Computed values

## CaCu5-type Cu5La, element: H
r2SCAN results
average binding energy per inserted H atom: 0.18 eV